Formula; Theory; Remark; Segregation energy of the defect from the IrAl lattice interior (negative = trapped at the boundary) [eV]
substitutional Sn–V_Al pair diffusion along the Σ3 (112)[1-10] symmetric tilt grain boundary in CsCl-type IrAl; r²SCAN; not checked against measurements; -0.95